Simulation summary

germanium tetrabromide (GeBr4) (P-43m) ((001) plane strained biaxially by +1.5%) was studied in rev-vdW-DF2 (remark: doubtful), where its electron effective mass equals 0.51 electron masses.
Within PBEsol, Cu3 S2 Se1 (P3m1) (at p = 3 GPa) is found to have a bulk modulus of 105 GPa.
BeAu4O6 (R-3m) was studied in PBEsol (remark: doubtful: it includes the strain energy of another functional's geometry), where its formation energy equals -0.36 eV per atom.
Within PBEsol, Hf1 Os1 Si1 (P-62m) is found to have a volume of 15.4 Å³ per atom.
Co2 Ni3 Si10 (R-3m) (uniaxial strain ε = +1.5% along [0001]) was studied in GFN1-xTB (tight binding), where its volume equals 14.4 Å³ per atom.
Within PBEsol, Al4 As2 P1 Sb1 (R3m) (uniaxial strain ε = -0.5% along [0001]) (remark: without LO-TO splitting) is found to have a highest zone-center phonon of 424 cm⁻¹.
Within PBE+U, BaCo2Cr2O8 (R-3) is found to have a magnetic moment of 0.31 μB per atom.
Within MACE-MPA-0 (machine-learned potential), Pb2AlNbO6 (P4/mmm) (+2% biaxial strain in the (001) plane) is found to have a volume of 13.1 Å³ per atom.
tin monoxide (SnO) (Pmn21) ((010) plane strained biaxially by -1.2%) was studied in rVV10 (remark: without LO-TO splitting), where its highest zone-center phonon equals 461 cm⁻¹.
Within MACE-MPA-0 (machine-learned potential), lead selenide (PbSe) (F-43m) (remark: doubtful: the cell is unstable against strain in DFT) is found to have an elastic constant C11 of 43.10 GPa, an elastic constant C12 of 35.31 GPa and an elastic constant C44 of 0.25 GPa.
Within PBE, Co2 Fe2 Ni1 Pt1 (Amm2) ((001) plane strained biaxially by -1%) is found to have a magnetic moment of 1.68 μB per atom.
ordered W0.75Mo0.25Se2 (P-6m2) (ε = +3% along [11-20], all other strain components zero) was studied in rev-vdW-DF2, where its mean distance to the nearest neighbour equals 2.542 Å, its shortest distance from W to its first shell of neighbours equals 2.543 Å and its longest distance from W to its first shell of neighbours equals 2.563 Å.